Relaxed structures from a DFT study of Mo on Hf's site at the coherent twin boundary through the cations on (111) in HfN (Fm-3m)

They can include metastable forms and reference structures, such as a clean host or a free molecule. Learned potentials proposed many of the starting structures, and made any amorphous part.

A guest at one site (Hf125MoN126), relaxed in r2SCAN:
252
Lattice="9.6 0 0 -4.8 8.3139 0 0 0 36.7369" pbc="T T T"
Hf -0.02 3.706 1.239
Hf 6.42 3.706 1.239
Hf -1.6 6.444 1.239
Hf 1.588 0.917 1.257
Hf 4.812 0.917 1.257
Hf 8 0.915 1.259
Hf 3.2 3.709 1.257
Hf 1.607 6.471 1.259
Hf 4.793 6.471 1.259
N 3.2 1.848 2.549
N 3.2 7.39 2.531
N 0.027 1.868 2.561
N 6.373 1.868 2.561
N -1.6 4.619 2.586
N 1.596 4.585 2.561
N 4.804 4.585 2.561
N -3.168 7.404 2.561
N -0.032 7.404 2.561
Hf 8 2.745 3.84
Hf 0.023 5.556 3.84
Hf 3.2 5.579 3.823
Hf 6.377 5.556 3.84
Hf 1.631 8.296 3.823
Hf 4.769 8.296 3.823
Hf 3.2 0.04 3.918
Hf 1.635 2.751 3.918
Hf 4.765 2.751 3.918
N 1.5 0.866 5.138
N 4.9 0.866 5.138
N 3.2 3.811 5.138
N 8 0.947 5.194
N 0.001 3.695 5.183
N 6.399 3.695 5.183
N -1.6 6.467 5.183
N 1.58 6.455 5.194
N 4.821 6.455 5.194
Mo 3.2 1.848 6.233
Hf 3.2 7.39 6.44
Hf 0.042 1.847 6.498
Hf 6.358 1.847 6.498
Hf -1.6 4.619 6.487
Hf 1.621 4.583 6.498
Hf 4.779 4.583 6.498
Hf -3.179 7.426 6.498
Hf -0.021 7.426 6.498
N 0.001 0.001 7.73
N 3.2 0.033 7.723
N 6.399 0.001 7.73
N 1.629 2.755 7.723
N 4.772 2.755 7.723
N 8 2.755 7.716
N 3.2 5.541 7.73
N 0.014 5.551 7.716
N 6.386 5.551 7.716
Hf 1.615 0.933 9.109
Hf 4.785 0.933 9.109
Hf 8 0.918 9.112
Hf -0.015 3.704 9.126
Hf 3.2 3.677 9.109
Hf 6.415 3.704 9.126
Hf -1.6 6.449 9.126
Hf 1.605 6.469 9.112
Hf 4.795 6.469 9.112
N 0.001 0.001 10.511
N 6.399 0.001 10.511
N -1.6 2.776 10.507
N 1.59 2.777 10.503
N 4.81 2.777 10.503
N -3.196 5.54 10.507
N -0.004 5.54 10.507
N 3.2 5.541 10.511
N -1.6 8.303 10.503
Hf 0 1.846 11.756
Hf 3.2 1.848 11.757
Hf 6.4 1.846 11.756
Hf -1.6 4.619 11.796
Hf 1.602 4.619 11.756
Hf 4.798 4.619 11.756
Hf -3.201 7.391 11.756
Hf 0.001 7.391 11.756
Hf 3.2 7.39 11.774
N 1.602 0.925 13.058
N 4.798 0.925 13.058
N 8 0.926 13.056
N 0.007 3.691 13.056
N 3.2 3.692 13.058
N 6.393 3.691 13.056
N -1.6 6.474 13.056
N 1.598 6.465 13.056
N 4.802 6.465 13.056
Hf 0.001 0 14.389
Hf 6.399 0 14.389
Hf 1.593 2.775 14.39
Hf 4.807 2.775 14.39
Hf 8 2.768 14.389
Hf 0.003 5.544 14.389
Hf 3.2 5.542 14.389
Hf 6.397 5.544 14.389
Hf -1.6 8.306 14.39
N 0 1.845 15.696
N 3.2 1.848 15.685
N 6.4 1.845 15.696
N -1.6 4.619 15.696
N 1.602 4.619 15.696
N 4.798 4.619 15.696
N -3.202 7.392 15.696
N 0.002 7.392 15.696
N 3.2 7.39 15.694
Hf 1.603 0.926 16.991
Hf 4.797 0.926 16.991
Hf 8 0.926 16.99
Hf 0.002 3.694 16.993
Hf 3.2 3.691 16.991
Hf 6.398 3.694 16.993
Hf -1.6 6.469 16.993
Hf 1.598 6.465 16.99
Hf 4.802 6.465 16.99
N 3.2 -0.001 18.304
N -1.6 2.773 18.302
N 1.599 2.772 18.304
N 4.801 2.772 18.304
N -3.199 5.542 18.302
N -0.001 5.542 18.302
N 3.2 5.544 18.299
N 1.601 8.313 18.299
N 4.799 8.313 18.299
Hf -0.001 1.845 19.613
Hf 3.2 1.848 19.608
Hf 6.401 1.845 19.613
Hf -1.6 4.619 19.611
Hf 1.602 4.62 19.613
Hf 4.799 4.62 19.613
Hf -3.202 7.391 19.613
Hf 0.002 7.391 19.613
Hf 3.2 7.39 19.615
N 1.602 0.925 20.91
N 4.798 0.925 20.91
N 8 0.925 20.911
N 0 3.695 20.908
N 3.2 3.693 20.91
N 6.4 3.695 20.908
N -1.6 6.466 20.908
N 1.599 6.466 20.911
N 4.801 6.466 20.911
Hf 3.2 0 22.217
Hf 6.401 -0.001 22.214
Hf 9.599 -0.001 22.214
Hf -1.6 2.774 22.217
Hf 1.6 2.771 22.217
Hf 4.8 2.771 22.217
Hf -3.198 5.541 22.217
Hf -0.002 5.541 22.217
Hf 3.2 5.544 22.214
N 0.001 1.845 23.547
N 3.2 1.848 23.548
N 6.399 1.845 23.547
N -1.6 4.619 23.547
N 1.603 4.62 23.547
N 4.797 4.62 23.547
N -3.202 7.392 23.547
N 0.002 7.392 23.547
N 3.2 7.39 23.547
Hf 1.601 0.924 24.841
Hf 4.799 0.924 24.841
Hf 8 0.925 24.838
Hf -0.002 3.696 24.834
Hf 3.2 3.694 24.841
Hf 6.402 3.696 24.834
Hf -1.6 6.464 24.834
Hf 1.599 6.466 24.838
Hf 4.801 6.466 24.838
N 6.401 0 26.1
N 9.599 0 26.1
N -1.6 2.772 26.103
N 1.598 2.772 26.102
N 4.802 2.772 26.102
N -3.199 5.542 26.103
N -0.001 5.542 26.103
N 3.2 5.543 26.1
N -1.6 8.312 26.102
Hf 0.001 1.848 27.493
Hf 3.2 1.848 27.494
Hf 6.399 1.848 27.493
Hf -1.6 4.619 27.494
Hf 1.6 4.618 27.493
Hf 4.8 4.618 27.493
Hf -3.199 7.391 27.493
Hf -0.001 7.391 27.493
Hf 3.2 7.39 27.494
N 0 0 28.881
N 3.2 0.004 28.886
N 6.4 0 28.881
N 1.603 2.769 28.886
N 4.797 2.769 28.886
N 8 2.767 28.888
N 0.003 5.544 28.888
N 3.2 5.542 28.881
N 6.397 5.544 28.888
Hf 1.595 0.921 30.146
Hf 4.805 0.921 30.146
Hf 8 0.917 30.144
Hf 0.001 3.694 30.133
Hf 3.2 3.701 30.146
Hf 6.399 3.694 30.133
Hf -1.6 6.468 30.133
Hf 1.606 6.47 30.144
Hf 4.794 6.47 30.144
N 3.2 1.848 31.426
N 0.004 1.859 31.437
N 6.396 1.859 31.437
N -1.6 4.619 31.441
N 1.592 4.61 31.437
N 4.808 4.61 31.437
N -3.188 7.387 31.437
N -0.012 7.387 31.437
N 3.2 7.39 31.434
Hf 3.2 0.013 32.778
Hf 1.611 2.765 32.778
Hf 4.789 2.765 32.778
Hf 8 2.758 32.772
Hf 0.012 5.549 32.772
Hf 3.2 5.55 32.764
Hf 6.388 5.549 32.772
Hf 1.606 8.31 32.764
Hf 4.794 8.31 32.764
N 1.589 0.917 34.073
N 4.811 0.917 34.073
N 8 0.924 34.084
N -0.011 3.701 34.06
N 3.2 3.708 34.073
N 6.411 3.701 34.06
N -1.6 6.454 34.06
N 1.6 6.466 34.084
N 4.8 6.466 34.084
Hf 3.2 1.848 35.365
Hf 0.008 1.861 35.371
Hf 6.392 1.861 35.371
Hf -1.6 4.619 35.39
Hf 1.593 4.605 35.371
Hf 4.808 4.605 35.371
Hf -3.185 7.39 35.371
Hf -0.015 7.39 35.371
Hf 3.2 7.39 35.36
N 3.2 0.008 36.698
N 8 2.748 36.677
N 1.607 2.767 36.698
N 4.793 2.767 36.698
N 3.2 5.546 36.665
N 0.02 5.554 36.677
N 6.38 5.554 36.677
N 1.603 8.312 36.665
N 4.797 8.312 36.665

A guest at one site (Hf125MoN126), relaxed in r2SCAN:
252
Lattice="9.6 0 0 -4.8 8.3139 0 0 0 36.7369" pbc="T T T"
Hf 0 3.741 1.233
Hf -1.56 6.443 1.233
Hf 1.56 6.443 1.233
Hf 1.593 0.92 1.269
Hf 4.8 0.923 1.254
Hf 8.007 0.92 1.269
Hf 3.199 3.695 1.254
Hf 6.401 3.695 1.254
Hf 4.8 6.475 1.269
N 0 1.856 2.527
N -3.193 7.386 2.527
N 3.193 7.386 2.527
N 3.198 1.846 2.557
N 6.402 1.846 2.557
N -1.621 4.607 2.567
N 1.621 4.607 2.567
N 4.8 4.621 2.557
N 0 7.415 2.567
Hf -1.574 2.738 3.836
Hf 1.574 2.738 3.836
Hf 0 5.543 3.833
Hf -3.215 5.582 3.836
Hf 3.215 5.582 3.836
Hf -1.642 8.307 3.836
Hf 1.642 8.307 3.836
Hf 4.8 2.771 3.853
Mo 0 0 3.954
N 4.8 0.92 5.168
N 1.671 0.965 5.198
N 7.929 0.965 5.198
N 0 3.694 5.171
N 3.196 3.697 5.168
N 6.404 3.697 5.168
N 4.8 6.384 5.198
N -1.601 6.467 5.171
N 1.601 6.467 5.171
Hf 0 1.818 6.419
Hf -3.225 7.405 6.419
Hf 3.225 7.405 6.419
Hf 3.205 1.851 6.514
Hf 6.395 1.851 6.514
Hf -1.603 4.617 6.469
Hf 1.603 4.617 6.469
Hf 4.8 4.613 6.514
Hf 0 7.393 6.469
N 0 0 7.717
N -1.584 2.763 7.715
N 1.584 2.763 7.715
N 4.8 2.771 7.723
N 0 5.543 7.717
N -3.199 5.561 7.715
N 3.199 5.561 7.715
N -1.616 8.304 7.715
N 1.616 8.304 7.715
Hf 1.598 0.922 9.108
Hf 4.8 0.916 9.115
Hf 8.002 0.922 9.108
Hf 0 3.696 9.111
Hf 3.193 3.699 9.115
Hf 6.407 3.699 9.115
Hf -1.599 6.466 9.111
Hf 1.599 6.466 9.111
Hf 4.8 6.469 9.108
N 0 0 10.505
N 3.2 0.005 10.503
N 6.4 0.005 10.503
N 1.604 2.769 10.503
N 4.8 2.771 10.501
N 7.996 2.769 10.503
N 0 5.543 10.502
N 3.204 5.54 10.503
N 6.396 5.54 10.503
Hf 0 1.849 11.763
Hf 3.201 1.848 11.775
Hf 6.399 1.848 11.775
Hf -1.598 4.62 11.77
Hf 1.598 4.62 11.77
Hf 4.8 4.618 11.775
Hf -3.198 7.389 11.763
Hf 0 7.388 11.77
Hf 3.198 7.389 11.763
N 1.597 0.922 13.058
N 4.8 0.922 13.057
N 8.003 0.922 13.058
N 0 3.692 13.058
N 3.199 3.696 13.057
N 6.401 3.696 13.057
N -1.603 6.468 13.058
N 1.603 6.468 13.058
N 4.8 6.47 13.058
Hf 0 0 14.39
Hf 3.202 0.001 14.388
Hf 6.398 0.001 14.388
Hf -1.602 2.773 14.388
Hf 1.602 2.773 14.388
Hf 4.8 2.771 14.388
Hf -3.2 5.541 14.388
Hf 0 5.543 14.385
Hf 3.2 5.541 14.388
N 0 1.849 15.694
N 3.199 1.847 15.696
N 6.401 1.847 15.696
N -1.599 4.62 15.697
N 1.599 4.62 15.697
N 4.8 4.62 15.696
N -3.199 7.39 15.694
N 0 7.389 15.697
N 3.199 7.39 15.694
Hf 1.598 0.923 16.994
Hf 4.8 0.925 16.994
Hf 8.002 0.923 16.994
Hf 0 3.694 16.995
Hf 3.201 3.694 16.994
Hf 6.399 3.694 16.994
Hf -1.601 6.467 16.995
Hf 1.601 6.467 16.995
Hf 4.8 6.468 16.994
N 0 0 18.306
N 3.2 0.001 18.303
N 6.4 0.001 18.303
N 1.601 2.771 18.303
N 4.8 2.771 18.306
N 7.999 2.771 18.303
N 0 5.543 18.299
N 3.201 5.542 18.303
N 6.399 5.542 18.303
Hf 0 1.849 19.612
Hf 3.199 1.847 19.613
Hf 6.401 1.847 19.613
Hf -1.597 4.621 19.612
Hf 1.597 4.621 19.612
Hf 4.8 4.62 19.613
Hf -3.198 7.389 19.612
Hf 0 7.387 19.612
Hf 3.198 7.389 19.612
N 1.599 0.923 20.91
N 4.8 0.924 20.907
N 8.001 0.923 20.91
N 0 3.693 20.913
N 3.201 3.695 20.907
N 6.399 3.695 20.907
N -1.602 6.467 20.913
N 1.602 6.467 20.913
N 4.8 6.468 20.91
Hf 0 0 22.219
Hf 3.201 0.002 22.218
Hf 6.399 0.002 22.218
Hf 1.603 2.771 22.218
Hf 4.8 2.771 22.221
Hf 7.998 2.771 22.218
Hf 0 5.543 22.214
Hf 3.201 5.54 22.218
Hf 6.399 5.54 22.218
N 0 1.848 23.547
N 3.198 1.846 23.549
N 6.402 1.846 23.549
N -1.598 4.62 23.548
N 1.598 4.62 23.548
N 4.8 4.622 23.549
N -3.2 7.39 23.547
N 0 7.388 23.548
N 3.2 7.39 23.547
Hf 1.6 0.924 24.841
Hf 4.8 0.925 24.836
Hf 8 0.924 24.841
Hf 0 3.695 24.839
Hf 3.201 3.695 24.836
Hf 6.399 3.695 24.836
Hf -1.6 6.466 24.839
Hf 1.6 6.466 24.839
Hf 4.8 6.466 24.841
N 0 0 26.1
N 3.201 0 26.102
N 6.399 0 26.102
N -1.6 2.772 26.102
N 1.6 2.772 26.102
N 4.8 2.771 26.104
N -3.199 5.542 26.102
N 0 5.543 26.103
N 3.199 5.542 26.102
Hf 0 1.847 27.493
Hf 3.2 1.847 27.493
Hf 6.4 1.847 27.493
Hf -1.601 4.619 27.493
Hf 1.601 4.619 27.493
Hf 4.8 4.619 27.493
Hf -3.2 7.39 27.493
Hf 0 7.391 27.493
Hf 3.2 7.39 27.493
N 0 0 28.882
N 3.197 0.001 28.885
N 6.403 0.001 28.885
N -1.599 2.769 28.885
N 1.599 2.769 28.885
N 4.8 2.771 28.889
N -3.202 5.545 28.885
N 0 5.543 28.885
N 3.202 5.545 28.885
Hf 1.598 0.923 30.145
Hf 4.8 0.919 30.139
Hf 8.002 0.923 30.145
Hf 0 3.699 30.144
Hf 3.196 3.698 30.139
Hf 6.404 3.698 30.139
Hf -1.597 6.465 30.144
Hf 1.597 6.465 30.144
Hf 4.8 6.468 30.145
N 0 1.848 31.433
N 3.207 1.851 31.436
N 6.393 1.851 31.436
N -1.608 4.614 31.438
N 1.608 4.614 31.438
N 4.8 4.611 31.436
N -3.199 7.39 31.433
N 0 7.4 31.438
N 3.199 7.39 31.433
Hf 0 0 32.777
Hf -1.595 2.768 32.771
Hf 1.595 2.768 32.771
Hf 4.8 2.771 32.777
Hf -3.2 5.549 32.771
Hf 0 5.543 32.751
Hf 3.2 5.549 32.771
Hf -1.606 8.311 32.771
Hf 1.606 8.311 32.771
N 1.606 0.927 34.077
N 4.8 0.919 34.065
N 7.994 0.927 34.077
N 0 3.701 34.078
N 3.196 3.698 34.065
N 6.405 3.698 34.065
N -1.595 6.464 34.078
N 1.595 6.464 34.078
N 4.8 6.46 34.077
Hf 0 1.838 35.368
Hf 3.205 1.851 35.369
Hf 6.395 1.851 35.369
Hf -1.606 4.615 35.376
Hf 1.606 4.615 35.376
Hf 4.8 4.613 35.369
Hf -3.208 7.395 35.368
Hf 0 7.397 35.376
Hf 3.208 7.395 35.368
N 0 5.543 36.637
N 0 0 36.689
N -1.591 2.761 36.687
N 1.591 2.761 36.687
N 4.8 2.771 36.685
N -3.204 5.556 36.687
N 3.204 5.556 36.687
N -1.613 8.311 36.687
N 1.613 8.311 36.687

A guest at one site (Hf125MoN126), relaxed in r2SCAN:
252
Lattice="9.6 0 0 -4.8 8.3139 0 0 0 36.7369" pbc="T T T"
Mo 1.6 0.924 1.221
Hf 1.6 6.466 1.23
Hf 4.753 0.923 1.251
Hf 8.047 0.923 1.251
Hf 0.024 3.655 1.251
Hf 3.176 3.655 1.251
Hf 6.4 3.695 1.262
Hf -1.623 6.507 1.251
Hf 4.823 6.507 1.251
N 6.4 1.825 2.514
N -1.581 4.63 2.514
N 1.6 4.621 2.54
N 4.781 4.63 2.514
N 0.002 7.389 2.54
N 3.198 7.389 2.54
N -0.033 1.866 2.579
N 3.233 1.866 2.579
N -3.2 7.352 2.579
Hf 0.018 0.01 3.809
Hf 3.182 0.01 3.809
Hf 6.4 0.008 3.843
Hf 1.6 2.75 3.809
Hf -0.007 5.539 3.843
Hf 3.207 5.539 3.843
Hf 4.851 2.801 3.87
Hf 7.949 2.801 3.87
Hf 6.4 5.484 3.87
N 1.6 0.924 5.171
N 4.776 0.913 5.165
N 8.024 0.913 5.165
N 0.021 3.68 5.165
N 3.179 3.68 5.165
N 6.4 3.695 5.213
N -1.603 6.493 5.165
N 1.6 6.466 5.169
N 4.803 6.493 5.165
Hf -0.001 1.848 6.471
Hf 3.201 1.848 6.471
Hf 6.4 1.859 6.452
Hf -1.61 4.613 6.452
Hf 1.6 4.629 6.479
Hf 4.81 4.613 6.452
Hf -3.2 7.388 6.471
Hf 0.009 7.385 6.479
Hf 3.191 7.385 6.479
N 0 0 7.72
N 3.2 0 7.72
N 6.4 0.008 7.725
N -1.601 2.772 7.731
N 1.6 2.771 7.72
N 4.801 2.772 7.731
N -3.2 5.541 7.731
N -0.007 5.539 7.725
N 3.207 5.539 7.725
Hf 1.6 0.924 9.118
Hf 4.799 0.924 9.116
Hf 8.001 0.924 9.116
Hf 0 3.694 9.116
Hf 3.2 3.694 9.116
Hf 6.4 3.695 9.124
Hf -1.601 6.467 9.116
Hf 1.6 6.466 9.119
Hf 4.801 6.467 9.116
N -1.598 2.77 10.509
N 1.6 2.774 10.507
N 4.798 2.77 10.509
N -3.2 5.545 10.509
N 0.003 5.544 10.509
N 3.197 5.544 10.509
N -1.597 8.312 10.507
N 1.6 8.311 10.509
N 4.797 8.312 10.507
Hf 0.001 1.847 11.768
Hf 3.199 1.847 11.768
Hf 6.4 1.847 11.766
Hf -1.6 4.619 11.766
Hf 1.6 4.618 11.775
Hf 4.8 4.619 11.766
Hf -3.2 7.391 11.768
Hf 0 7.39 11.775
Hf 3.2 7.39 11.775
N 1.6 0.924 13.061
N 4.801 0.926 13.061
N 7.999 0.926 13.061
N -0.003 3.695 13.061
N 3.203 3.695 13.061
N 6.4 3.695 13.061
N -1.601 6.464 13.061
N 1.6 6.466 13.061
N 4.801 6.464 13.061
Hf 0 0 14.392
Hf 3.2 0 14.392
Hf -1.599 2.771 14.393
Hf 1.6 2.772 14.392
Hf 4.799 2.771 14.393
Hf -3.2 5.544 14.393
Hf 0.002 5.544 14.393
Hf 3.198 5.544 14.393
Hf 1.6 8.312 14.393
N 0.001 1.847 15.7
N 3.199 1.847 15.7
N 6.4 1.848 15.698
N -1.6 4.619 15.698
N 1.6 4.617 15.701
N 4.8 4.619 15.698
N -3.2 7.391 15.7
N -0.002 7.391 15.701
N 3.202 7.391 15.701
Hf 1.6 0.924 16.996
Hf 4.802 0.924 16.996
Hf 7.998 0.924 16.996
Hf -0.001 3.696 16.996
Hf 3.201 3.696 16.996
Hf 6.4 3.695 16.994
Hf -1.6 6.465 16.996
Hf 1.6 6.466 16.994
Hf 4.8 6.465 16.996
N 0 0 18.304
N 3.2 0 18.304
N -1.6 2.771 18.307
N 1.6 2.772 18.304
N 4.8 2.771 18.307
N -3.2 5.543 18.307
N 0.001 5.543 18.307
N 3.199 5.543 18.307
N 1.6 8.313 18.307
Hf 0.001 1.847 19.616
Hf 3.199 1.847 19.616
Hf 6.4 1.848 19.615
Hf -1.601 4.618 19.615
Hf 1.6 4.617 19.616
Hf 4.801 4.618 19.615
Hf -3.2 7.392 19.616
Hf -0.002 7.391 19.616
Hf 3.202 7.391 19.616
N 1.6 0.924 20.915
N 4.801 0.924 20.913
N 7.999 0.924 20.913
N -0.001 3.696 20.913
N 3.201 3.696 20.913
N 6.4 3.695 20.914
N -1.6 6.465 20.913
N 1.6 6.466 20.911
N 4.8 6.465 20.913
Hf 3.201 -0.001 22.219
Hf 9.599 -0.001 22.219
Hf -1.599 2.771 22.219
Hf 1.6 2.772 22.219
Hf 4.799 2.771 22.219
Hf -3.2 5.543 22.219
Hf 0.001 5.543 22.221
Hf 3.199 5.543 22.221
Hf 1.6 8.313 22.221
N 0 1.847 23.55
N 3.2 1.847 23.55
N 6.4 1.849 23.55
N -1.602 4.618 23.55
N 4.802 4.618 23.55
N -3.2 7.391 23.55
N 1.6 4.618 23.551
N -0.001 7.391 23.551
N 3.201 7.391 23.551
Hf 1.6 0.924 24.84
Hf 4.8 0.924 24.841
Hf 8 0.924 24.841
Hf 0 3.695 24.841
Hf 3.2 3.695 24.841
Hf 6.4 3.695 24.845
Hf -1.6 6.466 24.841
Hf 1.6 6.466 24.839
Hf 4.8 6.466 24.841
N 0 0 26.104
N 3.2 0 26.104
N -1.599 2.771 26.103
N 1.6 2.771 26.104
N 4.799 2.771 26.103
N -3.2 5.544 26.103
N 0.002 5.544 26.105
N 3.198 5.544 26.105
N 1.6 8.312 26.105
Hf 0 1.848 27.496
Hf 3.2 1.848 27.496
Hf 6.4 1.847 27.496
Hf -1.6 4.619 27.496
Hf 1.6 4.618 27.496
Hf 4.8 4.619 27.496
Hf -3.2 7.39 27.496
Hf -0.001 7.391 27.496
Hf 3.201 7.391 27.496
N 6.4 0.003 28.89
N 1.6 2.773 28.888
N 4.804 2.774 28.882
N 7.996 2.774 28.882
N -0.002 5.541 28.89
N 3.202 5.541 28.89
N 6.4 5.538 28.882
N -1.598 8.313 28.888
N 4.798 8.313 28.888
Hf 1.6 0.924 30.142
Hf 4.797 0.932 30.144
Hf 8.003 0.932 30.144
Hf -0.006 3.688 30.144
Hf 3.206 3.688 30.144
Hf -1.609 6.465 30.144
Hf 1.6 6.466 30.124
Hf 4.809 6.465 30.144
Hf 6.4 3.695 30.163
N 0 1.848 31.444
N 3.2 1.848 31.444
N 6.4 1.831 31.433
N -1.586 4.627 31.433
N 1.6 4.628 31.434
N 4.786 4.627 31.433
N -3.2 7.39 31.444
N 0.008 7.386 31.434
N 3.192 7.386 31.434
Hf 0.006 0.003 32.773
Hf 3.194 0.003 32.773
Hf 6.4 0.008 32.78
Hf 1.6 2.765 32.773
Hf 4.813 2.779 32.766
Hf 7.987 2.779 32.766
Hf -0.007 5.539 32.78
Hf 3.207 5.539 32.78
Hf 6.4 5.527 32.766
N 1.6 6.466 34.04
N 1.6 0.924 34.086
N 4.779 0.93 34.082
N 8.021 0.93 34.082
N 0.005 3.674 34.082
N 3.195 3.674 34.082
N 6.4 3.695 34.09
N -1.616 6.481 34.082
N 4.816 6.481 34.082
Hf 1.6 4.657 35.34
Hf 0.033 7.371 35.34
Hf 3.167 7.371 35.34
Hf 0.018 1.837 35.401
Hf 3.182 1.837 35.401
Hf 6.4 1.839 35.366
Hf -1.593 4.623 35.366
Hf 4.793 4.623 35.366
Hf -3.2 7.411 35.401
N 1.6 2.822 36.642
N -1.556 8.288 36.642
N 4.756 8.288 36.642
N 6.4 0.018 36.695
N -1.601 2.772 36.681
N 4.801 2.772 36.681
N -3.2 5.541 36.681
N -0.015 5.534 36.695
N 3.215 5.534 36.695
